Simulation summary

Sr2Bi2Cu2S4TeSe in Amm2 / GGA-PBEsol / formation energy from the elements: -0.85 eV atom⁻¹
monoclinic Cs$_{2}$BeO$_{2}$ in No. 12, (010) surface plane, thickness t = 5.9 Å / SG4 (remark: doubtful: it includes the strain energy of another functional's geometry) / specific surface energy: 0.08 J/m^2
tetragonal KNaLa$_{2}$Sn$_{4}$O$_{12}$ in No. 139 / GGA-PBEsol (remark: doubtful) / m$_{h}$* (harmonic average over directions): 1.867 m_0
Hf3Rh2PdGaAl2 in Amm2 / PET-MAD-S 1.6 (machine-learned potential) / lowest zone-centre optic mode frequency (negative when imaginary): 97.37 cm⁻¹
B1 PuTe, (110) surface plane, thickness t = 6.5 Å / GGA-PBEsol / density of states N(E) averaged over approximately E$_{F}$ ± 0.2 eV: 4.501 states/eV per atom / spin polarisation of the electronic states near the Fermi level: 98.69 % / largest atomic spin magnetic moment: 5.391 Bohr magnetons
Y2ZrAs3 in I4/mmm / PET-OMAD-S (machine-learned potential) / volume per atom: 22.1 Å^3/atom
monoclinic PdAgF$_{4}$ in No. 12, (100) surface plane, thickness t = 3.6 Å / GGA-PBEsol / specific surface energy: 0.15 J/m^2
triclinic CrGe$_{2}$F$_{6}$ in No. 2, 2D sheet, 1 monolayer / HSE06 hybrid DFT / conduction-band effective mass: 1.64 m_0
TaWReS$_{6}$, chlorine-for-sulfur substitution (next to 1 Re and 2 W) in a sheet, 1 out of 30 / MACE-MPA-0 (machine-learned potential) / substitution energy E$_{sub}$: 0.02 eV
tetragonal CsKTl$_{2}$Se$_{4}$ in No. 97 / r2SCAN meta-GGA / K$_{0}$: 20 GPa
monoclinic SrCa$_{4}$S$_{5}$ in No. 12, (110) surface plane, thickness t = 11.4 Å / r2SCAN meta-GGA / specific surface energy: 1.14 J/m^2
kaliochalcite (KH$_{3}$Cu$_{2}$S$_{2}$O$_{10}$), neutral copper vacancy, calculated in a cell of 36 atoms / HISS / calculated widest band gap in the vicinity of the Fermi level: 2.982 eV / calculated HOMO-LUMO gap: 1.820 eV / net magnetic moment of the simulation cell (spin only): 1 Bohr magnetons / largest atomic spin magnetic moment: 0.818 Bohr magnetons
rhombohedral ScCuOS in No. 166, (11-20) surface plane, thickness t = 5.4 Å / r2SCAN meta-GGA / IP: 4.32 eV
tetragonal NbMnPt$_{14}$ in No. 123, aluminum-for-platinum substitution (site 1 of 5), 1 out of 28 / optPBE-vdW (remark: doubtful: it includes the strain energy of another functional's geometry) / substitution energy E$_{sub}$: -2.65 eV
Sc3Cu in Pnma, Li substituting for Cu, 1 in 8 / r2SCAN meta-GGA / substitution energy E$_{sub}$: 1.32 eV
half-Heusler MgPtSn, neutral platinum-on-tin antisite defect, relative to the pure elements, supercell of 24 atoms / mBEEF (remark: doubtful: it includes the strain energy of another functional's geometry) / energy of formation: 1.46 eV